DFT results

When Sb replacing Si at the coincidence heterointerface of the tetragonal polymorph of MoSi$_{2}$, (110) face, and the N-terminated (111) face of TiN (one solute atom per 0.71 nm², matched at 4:9 surface cells, rotated by 0.1°, TiN strained by 0.9% and 0.6%) is calculated with r2SCAN meta-GGA (remark: not checked against measurements; an idealized interface, with no sites tried inside the TiN; the fracture surfaces are metastable), the free-surface segregation energy from a substitutional site in bulk MoSi2 (negative if bound) (solute on the TiN fracture surface) is -1.74 eV.